First-principles data

compound & space group & functional & pressure coefficient of the highest-frequency mode [cm-1/GPa] & −∂ln ν/∂ln V for the topmost phonon mode & lowest mode gamma of vibrations at 50 cm-1 or higher & bulk modulus [GPa] & experiment \\
\hline
calcite CaCO3 & R-3c & r2SCAN & 5.8 & 0.32 & -4.8 & 79 & bulk modulus = 74.68 GPa (calcite, 298 K, adiabatic, Hill average of single-crystal stiffnesses, ultrasonic pulse) \\
CsTbSiS4 & P212121, orthorhombic & r2SCAN+rVV10 & 8.2 & 0.40 & 0.19 & 28 & - \\
MoZn7 & Fm-3m, cubic & r2SCAN & 4.6 & 2.22 & 1.4 & 118 & - \\
ScPtSn & P-62m, hexagonal & r2SCAN & 3.7 & 1.95 & 1.1 & 126 & - \\
ZrMo2O8 & P-3m1 & r2SCAN+rVV10 & -4.8 & -0.03 & -0.54 & 5.4 & ZrMo2O8 (α, P-31c): bulk modulus = 17 GPa \\
FeB-type YNi & Pnma, orthorhombic & r2SCAN & 2.1 & 0.91 & 0.6 & 81 & - \\
Nb5Si3 & P63/mcm & r2SCAN & 3.7 & 1.64 & 0.4 & 195 & - \\
Na3BeAlSi2O8 & P21212, orthorhombic & r2SCAN & 5.0 & 0.36 & -0.5 & 80 & - \\